Computed values

At the MACE-MPA-0+D3(BJ) (machine-learned potential) level, GaAl4As5 (I-4) (remark: without LO-TO splitting) shows a highest Γ-point phonon frequency of 343 cm^-1.
At the DFT-PBE level, CaInAl2As (P3m1, trigonal) (remark: without LO-TO splitting) shows a highest Γ-point phonon frequency of 246 cm^-1.
According to DFT-PBE, AuInTe2 (R3m, rhombohedral) (remark: without LO-TO splitting) has a highest Γ-point phonon frequency of 165 cm^-1.
At the DFT-PBEsol level, Ta2NbC3 (P-3m1, trigonal) (remark: without LO-TO splitting) shows a highest Γ-point phonon frequency of 671 cm^-1.